Calculated properties

At the r2SCAN molecular dynamics level, the recoil ejection of F from the surface of initially bare Ge(100), with buckled dimers (p(2×2)), then modified (added HF: 0.8 per nm²) (kick along the outward normal to the F atom, which has 1 F-Ge bond to the surface and is outermost, 1.28 nm² cell at 0 K, one trajectory after a recoil of 5.239 eV) shows a kinetic energy of the fluorine atom's motion normal to the surface at 7.73 fs into the trajectory of 3.98 eV, a kinetic energy of the fluorine atom's motion normal to the surface at 16.61 fs into the trajectory of 2.60 eV, a kinetic energy of the fluorine atom's motion normal to the surface at 27.11 fs into the trajectory of 1.69 eV, a kinetic energy of the fluorine atom's motion normal to the surface at 40.61 fs into the trajectory of 1.24 eV and a kinetic energy of the fluorine atom's motion normal to the surface at 55.61 fs into the trajectory of 1.00 eV.
According to r2SCAN molecular dynamics, the recoil ejection of F from the surface of initially bare Cu(111), then modified (added F: 6.1 per nm²) (kick along the outward normal to the F atom, which has 3 F-Cu bonds to the surface and is outermost, 0.66 nm² cell at 0 K, one trajectory after a recoil of 4.32 eV) has a kinetic energy of the fluorine atom's motion normal to the surface at 8.32 fs into the trajectory of 3.54 eV, a kinetic energy of the fluorine atom's motion normal to the surface at 18.15 fs into the trajectory of 2.30 eV, a kinetic energy of the fluorine atom's motion normal to the surface at 28.29 fs into the trajectory of 1.50 eV, a kinetic energy of the fluorine atom's motion normal to the surface at 43.67 fs into the trajectory of 0.95 eV and a kinetic energy of the fluorine atom's motion normal to the surface at 62.07 fs into the trajectory of 0.75 eV.